Computed values

r²SCAN gives V_{As} in cubic boron monoarsenide in #216 (defect charge of +1) (remark: such values missed their lab check; metastable, as the same atoms form a lower defect; the neighbour's shift is probably too high; one k-point can split like atoms by about 0.3 eV) an initial-state As 3d binding-energy shift from the perfect crystal (mean over 12 atoms 3.4 Å from the defect's centre) of 0.38 eV.